First-principles data

monoclinic Ti3VN3 in Cm; GGA-PBEsol; mass per unit volume 5.48 g/cm3; formation energy with respect to competing phases 55 meV per atom; density of states at the Fermi level 0.48 per eV per atom